DFT results

HSE06 gives Cu4Zr2Te5S (Cm) a volume of 24.5 Å³/atom.